First-principles data

compound	symmetry	case	functional	remark	EA [eV]	measured
BaCoP2O7	P-1	(001) surface, ending in BaO over PO2, from the bulk band edges	HSE06	-	1.38	-
Cu1 Pt2 S4(010)	P2/m, No. 10	outermost layer Cu2S2, subsurface Pt, from the bulk band edges	r²SCAN	-	5.56	-
H1 Mg1 Na3 O8 P2(001)	P-1, No. 2	outermost layer half a plane of NaH, subsurface O, from the bulk band edges	r²SCAN	-	0.26	-
gamma-Sn3N4(111)	-	outermost layer half a plane of Sn, subsurface Sn and 3 N, from the bulk band edges	r²SCAN	-	4.73	-
C22H34Co2N2O20(10-1)	P-1, No. 2	outermost layer H, subsurface CO and O, from the bulk band edges	HSE06	-	2.60	-
NaAu(CN3S2)2·3H2O	P-1	(010) surface, ending in N over N and NH, from the bulk band edges	HSE06	-	3.71	-
monoclinic PrAl3(BO3)4(11-1)	-	outermost layer O, subsurface 2 O, from the bulk band edges	r²SCAN	4f levels left out	1.77	-
Co1 O5 Sn2(001)	Cmcm, No. 63	outermost layer CoO, subsurface O, from the bulk band edges	r2SCAN+U	-	3.88	-
Ag2 S1 Se2 Sn1(100)	Cmc21, No. 36	outermost layer Se, subsurface Ag, from the bulk band edges	r2SCAN+rVV10	-	5.27	-
La4 Li1 Ni1 O8(110)	Cmmm, No. 65	outermost layer half a plane of Li, subsurface La, from the bulk band edges	r2SCAN+U	-	1.63	-
CrF3	R-3c	(01-12) surface, ending in half a plane of F over F and Cr, from the bulk band edges	r2SCAN+U	-	5.81	-
Ba1 Ni2 O8 V2(01-15)	R-3, No. 148	outermost layer O, subsurface 2 O, from the bulk band edges	r2SCAN+U	-	4.20	-
S3 Sc1 Y1(100)	Pnma, No. 62	outermost layer 2 S, subsurface Y, from the bulk band edges	HSE06	-	3.65	-
AgAlTe2	I-42d	(110) surface, ending in Te over AgAl, from the bulk band edges	HSE06	-	3.54	-
Ba1 Cr2 O14 P4(01-1)	P-1, No. 2	outermost layer O (out of CrO), subsurface Cr (out of CrO) and O, from the bulk band edges	HSE06	-	2.50	-
ceria (CeO2)	Fm-3m	(111) surface, ending in O over Ce, from the bulk band edges	r²SCAN	-	4.44	CeO2 (Fm-3m): electron affinity 4 eV (from conduction band minimum versus vacuum)
RbBaTaS4	Pnma	(001) surface, ending in Ba over 2 S, from the bulk band edges	r2SCAN+rVV10	-	2.24	-
wurtzite InP(10-10)	P63mc, No. 186	outermost layer InP, subsurface InP, from the bulk band edges	r2SCAN+rVV10	-	4.22	InP (F-43m): electron affinity 4.4 eV (300 K)
C20H44Li2N4(100)	P-1, No. 2	outermost layer H (out of 3 H), subsurface 2 H (out of 3 H) and CH, from the bulk band edges	HSE06	-	-0.24	-
Al2S3	I41/amd	(001) surface, ending in 2 S over 2 Al, from the bulk band edges	HSE06	-	3.94	-
F6 Mo1 Na1 Rb2(111)	Fm-3m, No. 225	outermost layer half a plane of Na, subsurface RbF3, from the bulk band edges	HSE06	-	-0.89	-
Cr2 Ni1 S4(100)	C2/m, No. 12	outermost layer half a plane of Ni, subsurface S, from the bulk band edges	r²SCAN	-	5.33	-
Ba2 Bi1 Ca2 S1 Sb1(112)	I4mm, No. 107	outermost layer half a plane of Ca, subsurface Ba and Bi, from the bulk band edges	HSE06	-	1.86	-
As4 Be1 Sn2 Zn1(001)	I-4, No. 82	outermost layer half a plane of As, subsurface BeSn, from the bulk band edges	r²SCAN	-	4.35	-